Simulation summary

DFT-r2SCAN run on Mn2Pt5Ga [Pbam], (041) surface finished: surface formation energy = 1.64 J m-2
DFT-r2SCAN run on monoclinic Cs3Mg2H7 [#11] finished: atomic volume = 18.9 Å³/atom
DFT-HSE06 run on rhombohedral MoO3 [#160] finished: theoretical band-gap energy = 3.39 eV; vs lab value: MoO3 (Pnma): optical gap 3.05 eV (approximate)
G₀W₀@r²SCAN run on hexagonal LaAuO2 [#194], start: r²SCAN finished: lowest direct QP gap from one-shot GW starting from r2SCAN = 4.20 eV, r2SCAN-based G0W0 direct–fundamental gap difference = 0.09 eV
r²SCAN+U run on tetragonal Sr3TiVO7 [#107] finished: theoretical minimum vertical gap between the valence and conduction bands = 0.84 eV
r²SCAN+rVV10 run on AsSe2 [C2], (20-3) surface finished: surface formation energy = 0.49 J m-2
DFT-HSE06 run on orthorhombic Ga2GeO5 [#63] finished: theoretical minimum vertical gap between the valence and conduction bands = 4.76 eV
DFT-r2SCAN run on tetragonal LaFeSi [#129] finished: heat of formation = -0.48 eV/atom
r²SCAN+rVV10 run on (121) monoclinic ZrCl4 surface [#13] finished: surface formation energy = 0.18 J m-2
r²SCAN+rVV10 run on tetragonal K2HgGeTe4 [#121] finished: crystal density = 5.47 g/cm^3, formation energy with respect to competing phases = -25 meV atom⁻¹, atomisation energy per atom = 2.72 eV/atom
DFT-r2SCAN run on CdMnTe2 [R3m], (11-20) surface finished: surface formation energy = 0.33 J m-2
DFT-r2SCAN run on orthorhombic Sr2PtO3 [#71] finished: heat of formation = -2.26 eV/atom
DFT-r2SCAN run on Fe4CoSi [P4/mmm] finished: maximum on-site magnetic moment = 2.94 Bohr magnetons, magnetisation μ0M = 0.00 T, spin polarization ratio at the Fermi energy (absolute value) = 0.00 %, ferromagnetic stabilization energy relative to the lowest competing magnetic order = -14 meV per magnetic atom
r²SCAN+rVV10 run on tetragonal AgCdGaTe3 [#122] finished: B0 = 47 GPa
DFT-r2SCAN run on cubic ZrCu5 [#216] finished: B0 = 156 GPa
DFT-r2SCAN run on tetragonal LaMn2Ge2 [#139] finished: theoretical band-gap energy = 0.00 eV
DFT-r2SCAN run on orthorhombic SrIr2In5 [#71] finished: B0 = 71 GPa
DFT-r2SCAN run on cubic V6CoNi [#200] finished: B0 = 222 GPa
PBEsol+DMFT at 600 K with J = 0 eV and a fixed double counting run on Ni2In-type Co2Ge, j: 0.0, double counting: fixed, bands: pbesol, kelvin: 600 finished: relative DMFT spectral weight of the magnetic ions at the poorer gap edge (taken as 0 for no gap or a gap set by a wide band) = 0.00 %
DFT-r2SCAN run on rhombohedral Fe6Zn [#166] finished: magnetic moment = 2.20 μ_B/atom
DFT-r2SCAN run on (010) monoclinic Sc3RhC4 surface [#12] finished: surface formation energy = 1.93 J m-2
r²SCAN+U+rVV10 run on monoclinic Cu6Mn9O20 [#8] finished: crystal density = 5.45 g/cm^3, formation energy with respect to competing phases = 28 meV atom⁻¹, N(EF) = 0.15 per eV per atom
DFT-r2SCAN run on orthorhombic Pm5Cu6 [#65] finished: atomic volume = 22.1 Å³/atom
r²SCAN+U run on GdCuO2 [R-3m] finished: theoretical minimum vertical gap between the valence and conduction bands = 3.33 eV